First-principles data

## H3O⁺-assisted Ga–P bond oxidation by H2O2 in aqueous solution for the Ga(OH)2(H2O)-PH2 cluster model of GaP, 1 mol dm⁻³ preassociated etchant, 3 further water molecules treated explicitly, oxidation in more than one elementary step
LC-ωPBE-D3(BJ)/SMD//B3LYP-D4 results
remark: this method missed its lab check; includes the metal's uptake of water; the metal may hold too few waters
Gibbs energy of the third intermediate relative to the separated reactants (with the bond whole and a new group other than water on the metal after the oxidant has split, 25 °C): -371.7 kJ/mol
Gibbs energy ΔG of the 2-fold H-transfer transition state TS4 referenced to the separate reactants at 25 °C: -355.1 kJ mol⁻¹
Gibbs energy of the fourth intermediate relative to the separated reactants (with the bond whole and a new group other than water on the metal after the oxidant has split, 25 °C): -363.8 kJ/mol
ΔG of TS5 (Ga–P cleavage) vs. separated reactants at 25 °C: -350.0 kJ mol⁻¹
G_rel of the product complex (25 °C, reference: infinitely separated reactants): -390.1 kJ mol⁻¹

## aqueous cleavage of the In-O bond of In(OH)2(H2O)-OZn(OH)(H2O)2 (a cluster model of an oxide of In, Ga, Zn or Sn, such as IGZO or ITO) by H2O2 (keeping its O-O bond), plus 3 explicit H2O, etchant conc. 1 M, route beginning with attachment of the incoming group to the metal
PBE0-D3(BJ)/SMD//B3LYP-D4 results
remark: this method missed its lab check; includes the metal's uptake of water; the metal may hold too few waters; forms with a further bridge, which can be much lower, were left out
ΔG(separated reactants → Int3, 25 °C) with the bond unbroken and a new metal-bound group other than H₂O: 16.5 kJ mol⁻¹
fourth transition-state free energy with respect to infinitely separated reactants (indium–oxygen bond cleavage, 25 °C): 29.5 kJ mol⁻¹
G_rel of the product complex (25 °C, reference: infinitely separated reactants): 10.4 kJ mol⁻¹

## Si–O bond cleavage in Si(OH)2F-OSi(OH)3 (a cluster model of SiO2) by NH3 in aqueous solution, 3 additional explicit water molecules, 1 M etchant, associative mechanism
PBE0-D3(BJ)/SMD//B3LYP-D4 results
remark: this method missed its lab check
Int3 adduct free energy vs. free reactants (25 °C): 78.1 kJ mol⁻¹
fourth transition-state free energy with respect to infinitely separated reactants (silicon–oxygen bond cleavage, 25 °C): 85.2 kJ mol⁻¹
G_rel of the product complex (25 °C, reference: infinitely separated reactants): 21.8 kJ mol⁻¹

## aqueous silicon nitride etch step in which water breaks the Si-N bond of the model cluster Si(NH2)2F-NHSiH3 with the help of ethylene diamine, 3 additional explicit water molecules, 1 M etchant, associative mechanism
LC-ωPBE-D3(BJ)/SMD//B3LYP-D4 results
remark: this method missed its lab check
Int3 adduct free energy vs. free reactants (25 °C): 12.4 kJ mol⁻¹
G_rel of the product complex (25 °C, reference: infinitely separated reactants): -38.7 kJ mol⁻¹

## rupture of the In–P bond of In(OH)2(H2O)-PH2 (a molecular model of InP) on attack by acetic acid in water, plus 3 explicit H2O, etchant conc. 1 M, route beginning with attachment of the incoming group to the metal
r²SCAN-D4/SMD//B3LYP-D4 results
remark: this method missed its lab check; includes the metal's uptake of water; the metal may hold too few waters
ΔG(separated reactants → Int3, 25 °C) with the bond unbroken and a new metal-bound group other than H₂O: -15.9 kJ mol⁻¹
G_rel of the product complex (25 °C, reference: infinitely separated reactants): -6.9 kJ mol⁻¹

## aqueous Si-N bond rupture in the Si(OSiH3)3-NHSiH3 cluster model of Si oxynitride with F⁻ as the etching species, 3 additional explicit water molecules, 1 M etchant, associative mechanism
PBE0-D3(BJ)/SMD//B3LYP-D4 results
remark: this method missed its lab check
Int3 adduct free energy vs. free reactants (25 °C): 38.5 kJ mol⁻¹
fourth transition-state free energy with respect to infinitely separated reactants (silicon–nitrogen bond cleavage, 25 °C): 48.3 kJ mol⁻¹
G_rel of the product complex (25 °C, reference: infinitely separated reactants): 13.6 kJ mol⁻¹

## Si–O bond cleavage in Si(OH)F2-OSiH3 (a cluster model of SiO2) by NH3 in aqueous solution, 3 additional explicit water molecules, 1 M etchant, associative mechanism
r²SCAN-D4/SMD//B3LYP-D4 results
remark: this method missed its lab check
Int3 adduct free energy vs. free reactants (25 °C): 42.6 kJ mol⁻¹
fourth transition-state free energy with respect to infinitely separated reactants (silicon–oxygen bond cleavage, 25 °C): 43.5 kJ mol⁻¹
G_rel of the product complex (25 °C, reference: infinitely separated reactants): 16.4 kJ mol⁻¹

## the aqueous cleavage of the Si-N bond of Si(NH2)2F-NHSiH3 (a cluster model of silicon nitride) by water, 3 further explicit waters, in pure water, associative path
ωB97M-V/C-PCM//B3LYP-D4 results
remark: this method missed its lab check
Int3 adduct free energy vs. free reactants (25 °C): 33.1 kJ mol⁻¹
G_rel of the 4th intermediate (adduct, 25 °C, separated reactants as reference): 14.6 kJ mol⁻¹
G_rel of the product complex (25 °C, reference: infinitely separated reactants): -49.4 kJ mol⁻¹

## aqueous Si-N acid hydrolysis of Si(NH2)3-N(SiH3)2 (SiN cluster model) with H3O⁺, 3 additional explicit water molecules, 1 M etchant, associative mechanism
ωB97M-V/C-PCM//B3LYP-D4 results
remark: this method missed its lab check
Int3 adduct free energy vs. free reactants (25 °C): -99.4 kJ mol⁻¹
G_rel of the 4th intermediate (adduct, 25 °C, separated reactants as reference): -19.6 kJ mol⁻¹
ΔG‡ of TS5 measured from the separated reactants (H-transfer step, 25 °C): -16.4 kJ mol⁻¹
ΔG of the fifth intermediate (adduct) vs. separated reactants at 25 °C: -34.5 kJ mol⁻¹
ΔG(isolated reactants → TS6) at 25 °C with the Si-N bond breaking in TS6: -27.3 kJ mol⁻¹
G_rel of the product complex (25 °C, reference: infinitely separated reactants): -108.0 kJ mol⁻¹

## H3PO4-induced splitting of the Si–N bond in a water-solvated silicon nitride cluster (Si(NH2)2F-NHSiH3), 6 additional explicit water molecules, 1 M etchant, associative mechanism
ωB97M-V/SMD//B3LYP-D4 results
remark: this method missed its lab check
Int3 adduct free energy vs. free reactants (25 °C): -58.4 kJ mol⁻¹
ΔG(TS4) vs. separated reactants (H transfer, 25 °C): -56.1 kJ mol⁻¹
G_rel of the 4th intermediate (adduct, 25 °C, separated reactants as reference): -70.8 kJ mol⁻¹
ΔG of the fifth intermediate (adduct) vs. separated reactants at 25 °C: -109.1 kJ mol⁻¹
ΔG(isolated reactants → TS6) at 25 °C with the Si-N bond breaking in TS6: -78.2 kJ mol⁻¹
G_rel of the product complex (25 °C, reference: infinitely separated reactants): -99.1 kJ mol⁻¹

## the aqueous cleavage of the Si-H bond of Si(SiH3)(NH2)(OH)-H (a cluster model of silicon with nitrogen) by F⁻, 3 further explicit waters, etchant at 1 mol/L, associative path
LC-ωPBE-D3(BJ)/SMD//B3LYP-D4 results
remark: this method missed its lab check
Int3 adduct free energy vs. free reactants (25 °C): 30.1 kJ mol⁻¹
fourth transition-state free energy with respect to infinitely separated reactants (silicon–hydrogen bond cleavage, 25 °C): 74.7 kJ mol⁻¹
Gibbs energy of the fourth intermediate relative to the separated reactants (with the bond broken and a new group on the center, 25 °C): 39.5 kJ/mol
ΔG‡ of TS5 measured from the separated reactants (H-transfer step, 25 °C): 42.6 kJ mol⁻¹
G_rel of the product complex (25 °C, reference: infinitely separated reactants): -54.9 kJ mol⁻¹

## the aqueous cleavage of the Si-O bond of SiF3-OSi(OH)3 (a cluster model of SiO2) by HF with acetic acid, 3 further explicit waters, etchant at 1 mol/L, its parts already together, associative path
ωB97M-V/C-PCM//B3LYP-D4 results
remark: this method missed its lab check
Int3 adduct free energy vs. free reactants (25 °C): 11.2 kJ mol⁻¹
fourth transition-state free energy with respect to infinitely separated reactants (silicon–oxygen bond cleavage, 25 °C): 28.8 kJ mol⁻¹
G_rel of the product complex (25 °C, reference: infinitely separated reactants): 27.2 kJ mol⁻¹